Crystal & Symmetry & Case & Method & Remark & Result \\
\hline
PdAu & R-3m & +3.6% biaxial strain in the (10-10) plane & TPSS & - & density of states within about 0.2 eV of the Fermi level 0.623 states/eV per atom; mean Fermi velocity 5.297 10⁵ m/s \\
Ge2 N4 Si1 & Cc & biaxial ε∥ = -1.5%, (010) plane & PBE0@PBE & - & calculated smallest direct gap 4.956 eV \\
Cl6 In1 Li1 Tl2 & P-3m1 & uniaxial [0001] strain of -2% & PET-OMat-S (machine-learned potential) & - & volume 28.4 Å³/atom \\
cubic lead(II) fluoride & - & biaxial ε∥ = -2.4%, (001) plane & vdW-DF & - & mean electron effective mass 0.65 m_e \\
Ca2TiSnO6 & P4/mmm & - & DFT-PBE & doubtful & mean electron effective mass 0.68 m_e \\
Al2 N1 P1 & R3m & biaxial ε∥ = -3%, (0001) plane & DFT-PBEsol & - & lowest optical phonon at the zone centre (negative if imaginary) 143.8 cm⁻¹ \\
potassium niobium oxide & Amm2 & strained +1.5% in shear between [100] and [010] & DFT-PBE & - & energy relative to the unstrained cell 0.791 meV/atom; shear stress 1.251 GPa \\
spinel CoNi2S4 & Fd-3m & (001) plane strained biaxially by +2.4%, remaining dimensions unchanged & PET-OMAD-S (machine-learned potential) & - & energy relative to the unstrained cell 17.32 meV/atom; mean in-plane stress, positive in tension 7.417 GPa \\